Computed values

crystal	space group	case	functional	surface energy [J/m2]
AgZnInTe$_{3}$	Cm	(112) surface plane	r²SCAN+rVV10	0.41
BiSbS$_{3}$	Pnma	(101) surface plane	r²SCAN+D4	0.30